PBEsol+SOC predicts that VInPF6 (space group P3) (remark: doubtful) has a CBM effective mass of 1.63 m₀.
r²SCAN gives YTl2BiSeS3 (space group Pm) a CBM effective mass of 0.27 m₀.